Within r2SCAN+rVV10//rev-vdW-DF2, SiH3F* → SiH3* + F* on Mo(111) (remark: the same calculation in rev-vdW-DF2 missed its lab check; it probably has a faster way to split; DFT didn't follow the whole path) is found to have an activation barrier from the adsorbed reactant of 0.13 eV and an energy of the transition state relative to the gas-phase reactant of -1.60 eV.
Within RPBE//rev-vdW-DF2, the reaction Ir(acac)(CO)2* → Ir(CH3C(O)CC(CH3)O)(CO)2* + H* on Ir(111) precovered with 5.6 CO per nm² (1.61 nm² cell, acac: acetylacetonate) (remark: the reactant is unbound in this method, so this means little) is found to have an activation barrier from the adsorbed reactant of 2.19 eV.